Calculated properties

a free-standing (011) film of 8 cation layers cut from monoclinic (P21/c) Hf0.5Zr0.5O2, Hf and Zr in alternate planes, with 3 H2O taken up on each face per 38 Å² cell by r2SCAN+rVV10 (remark: not checked against measurements; sensitive to the arrangement of H) → mean length of the bonds from μ_3-OH to cations on the higher-vacuum-level face 2.29 Å, mean Bader charge on OH coordinated to 3 cations on the higher-vacuum-level side -0.71 e, average cation–H$_{2}$O bond length for H$_{2}$O coordinated to 1 cation on the higher-vacuum-level face 2.33 Å, mean Bader charge on H$_{2}$O coordinated to 1 cation on the higher-vacuum-level side 0.00 e
polar o-phase (Pca21) HfO$_{2}$ (101) film with 8 layers of metal ions and vacuum on both sides, polar axis ∥ c, double-sided HF adsorption at 3 per 36 Å² per face by r2SCAN+rVV10 (remark: not checked against measurements; it may have no barrier to the lower form; only metastable) → average cation–OH bond length for 3-fold coordinated OH on the positive polar surface 2.26 Å, average QTAIM charge of OH with 3 cation neighbors at the surface with positive polarization charge -0.67 e, mean bond distance of H$_{2}$O with 1 neighboring cation at the surface with positive polarization charge 2.28 Å, Bader charge averaged over H$_{2}$O species bonded to 1 cation at the surface with positive bound charge 0.06 e
free-standing α-Ga$_{2}$O$_{3}$ in the corundum structure (R-3c, (01-12) slab, thickness = 8 cation layers), indexed in a 5.0 × 5.0 × 13.4 Å basis, double-sided H$_{2}$O adsorption, 1 per side per 27 Å² cell by r2SCAN+rVV10 (remark: not checked against measurements) → average bond length of surface OH bridging 3 metal atoms 2.07 Å, ⟨q$_{Bader}$⟩ of μ_3-OH at the surface -0.65 e
vacuum-separated ZrO$_{2}$ (111) slab containing 5 cation planes and constructed from the cubic structure (space group Fm-3m), surface loading of 2 H$_{2}$O for every 45 Å² of each face by r2SCAN+rVV10 (remark: not checked against measurements; the film left that phase as it relaxed, and what it became depends on the search; sensitive to the arrangement of H) → mean length of the bonds from μ_3-OH to cations on the higher-vacuum-level face 2.34 Å, mean Bader charge on OH coordinated to 3 cations on the higher-vacuum-level side -0.70 e
a free-standing (01-12) film of 8 cation layers cut from α (corundum, R-3c) Al2O3, indexed on a 4.8 × 4.8 × 13.0 Å cell, with 3 H2O taken up on each face per 24 Å² cell by r2SCAN+rVV10 (remark: not checked against measurements) → average bond length of surface OH bridging 3 metal atoms 1.95 Å, ⟨q$_{Bader}$⟩ of μ_3-OH at the surface -0.87 e, average Bader charge q of non-cation-bound H$_{2}$O at the surface 0.00 e, mean H$_{2}$O–cation bond distance for surface H$_{2}$O with 1 cation neighbour 1.91 Å, average Bader charge of surface H$_{2}$O bonded to 1 cation -0.07 e
free-standing (01-11) film of 6 cation layers cut from hexagonal (P-3m1) La2O3, indexed using lattice parameters 3.9, 3.9 and 6.1 Å, 2×1 simulation cell, 1 H$_{2}$O per 55 Å² added to each of the two surfaces by r2SCAN+rVV10 (remark: not checked against measurements) → average bond length of surface OH bridging 3 metal atoms 2.62 Å, ⟨q$_{Bader}$⟩ of μ_3-OH at the surface -0.79 e